Computed values

With r2SCAN meta-GGA, we obtain for InNi₂Nd₂ (P4/mbm, No. 127) an atomic volume of 21.5 A^3/atom. With r2SCAN meta-GGA, we obtain for Mn₅Si (Amm2, No. 38) an atomic volume of 13.2 A^3/atom. Calculations on Pd₂Ir₃La₂B₄ (Fmmm, No. 69) with r2SCAN meta-GGA yield an atomic volume of 14.7 A^3/atom. With r2SCAN+U, we obtain for PuK₂I₄Br₂ (C2/m, No. 12) an atomic volume of 42.1 A^3/atom. Calculations on MgNi2Pd8 (P-1) with r2SCAN meta-GGA yield an atomic volume of 14.4 A^3/atom. With r2SCAN meta-GGA, we obtain for Pt₅Pd₂Sc (I4/mmm, No. 139) an atomic volume of 15.4 A^3/atom. With r2SCAN meta-GGA, we obtain for ZnPt₉V₂ (P4/mmm, No. 123) an atomic volume of 14.8 A^3/atom. Calculations on Cs₅IO₆ (C2/m, No. 12) with r2SCAN meta-GGA yield an atomic volume of 22.9 A^3/atom.